First-principles data

TiTa$_2$Ge$_2$(100) surface (P4/mbm, no. 127), 6.7 Å film
functional: PBEsol
specific surface energy: 2.66 J/m²

FeAl2 (Fddd), neutral Fe vacancy, 48-atom cell, Fe-rich
functional: LDA
remark: doubtful: it includes the strain energy of another functional's geometry
E$_{form}$: 2.45 eV

NaSrAs(110) surface (F-43m, no. 216), 12.6 Å film
functional: HISS+SOC
ionisation energy: 3.98 eV

MoS$_2$Cl$_3$ (P2$_1$/c, no. 14), neutral chlorine monovacancy (site 2 of 3), 24-atom cell
functional: optB88-vdW
total spin magnetic moment of the cell: 1 μB
maximum spin magnetic moment on a single atom: 0.844 μB

CdZn$_3$Se$_2$Te$_2$(010) surface (Cm, no. 8), 4.2 Å film
functional: MACE-MPA-0 (machine-learned potential)
specific surface energy: 0.17 J/m²

SrGaF$_5$ (C2/c, no. 15)
functional: HSE06
heat of formation: -3.37 eV/atom

InGa$_2$Al$_3$P$_6$ (P3m1, no. 156), neutral aluminum-on-indium antisite defect, 48-atom cell
functional: HSE06
theoretical largest energy gap near the Fermi level: 2.173 eV
theoretical E$_{LUMO}$ − E$_{HOMO}$: 2.173 eV

Chevrel-phase YMo$_6$S$_8$, neutral yttrium-on-molybdenum antisite defect, 30-atom cell, from the pure elements
functional: PET-MAD-S 1.6 (machine-learned potential)
E$_{form}$: -0.99 eV

Zr$_3$Te$_2$ (I4/mmm, no. 139), neutral zirconium monovacancy (13-fold site), 25-atom cell
functional: r2SCAN+D3(BJ)
density of states within about 0.4 eV of the Fermi energy: 0.687 states/eV per atom

ThSi2-type yttrium disilicide, hafnium replacing yttrium, 1 in 10
functional: r2SCAN
energy of substitution: 1.63 eV

δ-NbNi$_3$(001) surface, 4.5 Å film
functional: HSE06
vacuum work function: 4.14 eV

Y$_5$Sc$_3$ (P4mm, no. 99), neutral yttrium interstitial, 32-atom cell, Y-rich
functional: r2SCAN
E$_{form}$: 1.28 eV